DFT results

| Compound | Symmetry | Case | Functional | Remark | Highest zone-center phonon frequency [cm-1] |
|---|---|---|---|---|---|
| AlN2Sc | P4/mmm, no. 123 | -0.8% biaxial strain in the (001) plane | N12 | without LO-TO splitting | 621 |